Computed values

| Formula | Space group | Theory | Remark | Enthalpy of mixing ΔH_mix from the P4/nmm end members NbSiSe and NbGeSe [meV/atom] |
|---|---|---|---|---|
| Nb4SiGe3Se4 | I-42m, No. 121 | DFT-LDA | doubtful: it includes the strain energy of another functional's geometry | 13.38 |